Computed values

We ran rev-vdW-DF2//r2SCAN+rVV10 on the etch step Cl2(g) → Cl (on a further I) + Cl (on the site's own Ge), with none of the surface's bonds parted, and I-I formed (the first reaction of Cl2 near the Ge-Ge dimer bond of (*Ge)2(*GeI)GeI) on Ge(100) 2×1 with both atoms of every dimer bearing one I (surface area of 1.28 nm² per cell) (remark: r2SCAN+rVV10 missed its lab check on barriers; a lower path may exist; another bond may react more easily) and found that its activation barrier (from the adsorbed state) is 0.79 eV, its transition-state energy (relative to the separated reactants) is 0.51 eV, its reverse barrier is 0.48 eV and its overall barrier (largest rise from any state to a later one) is 0.79 eV.